Calculated properties

## IrO2 in P4_2/mnm, #136, Cl_i migration, in its stable configuration Cl displaces O and occupies its site, at the highest-energy transition state for 3D diffusion, Cl coordinated by 3 Ir and 6 O, host O off its regular sites
r²SCAN results
shortest Cl-Ir distance: 2.19 Å
shortest Cl-O distance: 2.58 Å
distance of Cl from the nearest ideal O site (a vacated one): 0.42 Å